DFT results

According to DFT-r2SCAN, RuNi3Ge4 (#6) (+3.6% strain applied along the [001] axis) has a DOS within ~0.2 eV of EF of 0.257 states/eV per atom.